Compound, Space group, Method, Remark, Intrinsic σ/τ at 300 K [×10¹⁸ per Ω m s], Intrinsic σ/τ at 600 K [×10¹⁸ per Ω m s], Intrinsic σ/τ at 900 K [×10¹⁸ per Ω m s]
Ag2CdGeTe2Se2, "C2, #5", r2SCAN + SOC, "The undoped crystal's own electrons and holes change the coefficient by 10 μV/K or more up to 10¹⁹ per cm³ at 600 K and up to 10²⁰ at 900 K, and the second set's often at heavier doping and lower temperature too. Those values, of which some even have their sign reversed, hang on the gap, and on giving electrons and holes the same relaxation time. r2SCAN usually makes a gap too narrow. HSE06 gives these bands a gap of 0.67 eV", 0.0079, 0.25, 0.97